Simulation summary

Task: estimate the r2SCAN with spin–orbit coupling result for Pb2TeO5 (space group C2/c).
Answer: valence-band spin splitting Δv 0.00 meV, valence-band spin-splitting constant 0.00 eV Å, energy separation of the spin-split conduction bands 0.00 meV and conduction-band spin-splitting coefficient α 0.00 eV Å